With DFT (r2SCAN), we obtain for La2Cu2P3 (C2/m) a ⟨q_Bader⟩(La) of 1.62 e, a ⟨q_Bader⟩(Cu) of 0.19 e and a ⟨q_Bader⟩(P) of -1.21 e.

With DFT (r2SCAN), we obtain for Y3Ag2Si4 (C2/m) an ε′(633 nm) of 3.6 and a dielectric loss factor ε″ at 633 nm wavelength of 17.

With DFT (r2SCAN), we obtain for Pd4Bi3 (I4/mmm) an interband contribution to ε_2 at 0.5 eV of 114, an interband contribution to ε_2 at 0.75 eV of 69, an interband contribution to ε_2 at 1 eV of 42, an interband contribution to ε_2 at 1.25 eV of 28, an interband contribution to ε_2 at 1.5 eV of 24 and an interband contribution to ε_2 at 2 eV of 19.

With DFT (r2SCAN), we obtain for Sc2NpPuO8 (Cmmm) a formation energy from the elements of -3.45 eV atom⁻¹.

With DFT (r2SCAN), we obtain for Sc4GaBiO (Cmcm) a partial DOS of Sc 3d states at E_F per eV and Sc atom of 0.84, a partial DOS of Ga 4s states at E_F per eV and Ga atom of 0.006, a partial DOS of Ga 4p states at E_F per eV and Ga atom of 0.27, a partial DOS of Bi 6s states at E_F per eV and Bi atom of 0.005, a partial DOS of Bi 6p states at E_F per eV and Bi atom of 0.096 and a partial DOS of O 2p states at E_F per eV and O atom of 0.045.

Calculations on Cs2PbICl3 (I4mm) with r²SCAN+rVV10 yield a m_e* of 0.42 mₑ.

Calculations on Cu3Au5 (Cmmm) with DFT (r2SCAN) yield a Drude plasma frequency of 7.27 eV, a square root of the mean-square Fermi velocity of 10.5 ×10⁵ m/s, a ρ_0 × λ of 10.4 ×10⁻¹⁶ Ω m², a min. plasma freq. of 7.22 eV, a Drude plasma energy (maximum over directions) of 7.35 eV and a resistivity–mean free path product along the best axis of 9.99 ×10⁻¹⁶ Ω m².

With DFT (r2SCAN), we obtain for YAl5 (P6_322) a N(E_F) of 0.37 per eV per atom.

With r²SCAN+rVV10, we obtain for KBiMgSe3 (P2_1/m) a calculated direct gap E_g^dir of 2.16 eV and a calculated E_g (with SOC) of 1.36 eV.

Calculations on the 119Sn Mössbauer spectrum of Sc12Cu6Sn (Im-3) with DFT (r2SCAN) yield a Sn Mössbauer isomer shift with respect to CaSnO3 or SnO2 of 1.59 mm/s and a quadrupole splitting ΔE_Q of Sn of 0.00 mm/s.

With DFT (r2SCAN), we obtain for C15H12N4S (P-1) a r2SCAN band gap without spin-orbit coupling of 2.51 eV.

With DFT (r2SCAN), we obtain for tetragonal germanium arsenide an ε′(633 nm) of 4.3 and a dielectric loss factor ε″ at 633 nm wavelength of 23.

Calculations on AgBiSnSe4 (Imma) with r²SCAN+rVV10 yield an average volume of silver atoms by Bader partitioning of 24.7 Å^3, an average volume of bismuth atoms by Bader partitioning of 23.5 Å^3, an average volume of tin atoms by Bader partitioning of 17.6 Å^3 and an average volume of selenium atoms by Bader partitioning of 31.9 Å^3.

Calculations on Y2Ga3Ge2 (C2/m) with DFT (r2SCAN) yield a V/N of 20.0 Å3/atom.

With r²SCAN+rVV10, we obtain for CaSb2P (P4mm) a calculated E_g (with SOC) of 0.00 eV.

Calculations on Tl2Sr(TeO3)2 (C2/m) with r²SCAN+rVV10 yield an effective mass of electrons in the layer plane of 0.40 mₑ, an electron density-of-states effective mass of 0.55 mₑ, an effective DOS N_c (T = 300 K) of 1e+19 cm⁻³, a CB1–CB2 separation of 1.32 eV, an effective mass (holes) of 1.0 mₑ and a hole effective mass parallel to the layers of 1.7 mₑ.

Calculations on HfZrCo (Fddd) with DFT (r2SCAN) yield an electronic density of states N(E_F) with SO coupling of 0.99 per eV per atom and a binding energy per atom relative to free atoms (SOC included) of 5.58 eV atom⁻¹.

With r²SCAN+rVV10, we obtain for Rb3YPu2Se6 (C2/m) a hull distance of 0.0 meV/atom, a cohesive energy (E_coh) of 4.43 eV atom⁻¹ and a volumetric mass density of 5.79 g/cm^3.

With DFT (r2SCAN), we obtain for K2LaCdF8 (Pmmm) a F–F nearest-neighbor distance of 1.98 Å, a shortest Cd–F bond length of 2.27 Å, a shortest La–F bond length of 2.43 Å and a shortest K–F bond length of 2.59 Å.

Calculations on YbOs2Al10 (Cmcm) with DFT (r2SCAN) yield a bare Drude plasma energy of 2.05 eV, a minimum unscreened plasma energy over polarizations of 1.79 eV, a position of the lowest plasmon resonance of 17.85 eV, a solar absorptance α_s (opaque) of 45 %, a daylight transmission at 10 nm thickness of 15 % and a spectral width of the indefinite-permittivity range of 0.00 eV.

With r²SCAN+rVV10, we obtain for La5In2Te2 (Cmce) a K_0 of 49 GPa.

Calculations on Ca2Ir2Ge (C2/c) with DFT (r2SCAN) yield an interband contribution to ε_2 at 0.5 eV of 26, an interband contribution to ε_2 at 0.75 eV of 25, an interband contribution to ε_2 at 1 eV of 27, an interband contribution to ε_2 at 1.25 eV of 21, an interband contribution to ε_2 at 1.5 eV of 17 and an interband contribution to ε_2 at 2 eV of 13.

Calculations on Y5ZnTe4 (I4/m) with r²SCAN+rVV10 yield an absorptive part ε_2 of the interband dielectric function averaged from 800 to 2500 nm of 21.

With hybrid DFT (HSE06), we obtain for Ni9Pd2Pt (P4/mmm) a calculated E_gap of 0.00 eV.

Calculations on Ba2Au4ZnSi3 (P-4m2) with DFT (r2SCAN) yield a shortest Au–Si bond length of 2.61 Å, a shortest Au–Zn bond length of 2.61 Å and a shortest Ba–Zn bond length of 3.44 Å.

With DFT (r2SCAN), we obtain for InGa5Sn (P4/mmm) an interband contribution to ε_2 at 3 eV of 7.2 and an interband contribution to ε_2 at 5 eV of 1.8.

Calculations on Sc12MgNi6 (Im-3) with DFT (r2SCAN) yield a magnetic polarization J of 0.077 T and a spin polarization at E_F of -23 %.

Calculations on the 119Sn Mössbauer effect in Pd5SnSi (P4/mmm) with DFT (r2SCAN) yield a Sn Mössbauer isomer shift with respect to CaSnO3 or SnO2 of 1.62 mm/s, a quadrupole splitting ΔE_Q of Sn of 0.01 mm/s, a principal component of the electric field gradient at the tin site of -0.089 ×10²¹ V/m² and a tin electric field gradient (EFG) asymmetry parameter of 0.00.

Calculations on ordered Ba0.2Sr0.8S (Immm) with r²SCAN+rVV10 yield a formation energy from the elements of -2.47 eV atom⁻¹.

With DFT (r2SCAN), we obtain for ZrIr4Zn2Ge (P4/mmm) a formation energy from the elements of -0.53 eV atom⁻¹.

Calculations on RbLi6TaO6 (R-3m) with hybrid DFT (HSE06) yield a calculated direct gap E_g^dir of 6.37 eV, a calculated E_g (with SOC) of 6.05 eV and a calculated spin-orbit-corrected direct band-gap energy of 6.30 eV.

Calculations on Ba4CoTa10O30 (Imm2) with r²SCAN+U yield an electron occupation of the 5p subshell per barium atom of 5.9, a barycentre of the filled part of the Ba 5p band referenced to the valence band edge E_v of -10.81 eV, an electron occupation of the 3d subshell per cobalt atom of 7.2, a barycentre of the filled part of the Co 3d band referenced to the valence band edge E_v of -2.57 eV, an electron occupation of the 5d subshell per tantalum atom of 2.3 and a barycentre of the filled part of the Ta 5d band referenced to the valence band edge E_v of -3.95 eV.